amorphous InGaZnO4 (cooled at 3 K/ps), Zn atom (bonded to 4 O; 3.83 Å from the defect) at interstitial H (charge +1; as a hydroxyl; nearest metals Zn at 2.4 Å, Zn at 2.5 Å, In at 2.6 Å, Ga at 2.9 Å and In at 3.0 Å) by r2SCAN (remark: not checked against measurements; a learned potential made the glass; includes a lasting rearrangement of the glass; without the cell's charged background, about 0.2 eV higher per unit of positive charge; with the core hole its sign may differ) → ΔEB(Zn 1s, initial state) with respect to the pristine-film Zn average 0.13 eV, initial-state contribution to the Zn 1s binding energy shift, referenced to the same atom with no defect present 0.00 eV